compound & space group & case & method & phonon thermal conductivity in the a direction inside one 100 nm grain [W/mK] & lattice contribution to the thermal conductivity along b within one grain of size 100 nm [W/mK] & lattice thermal conductivity κ$_L$ of an individual 100 nm crystallite along the c axis [W/mK] \\
\hline
orthorhombic Nb$_2$O$_5$ & P2$_1$2$_1$2$_1$ & temperature: 600 K & DFT-r2SCAN & 1.8 & 1.4 & 1.7 \\